Simulation summary

[r²SCAN+U] Ag2CoF7Ga [Imma]: electron mass (along a) = 0.51 m_e, electron mass (along b) = 0.53 m_e, electron mass (along c) = 0.54 m_e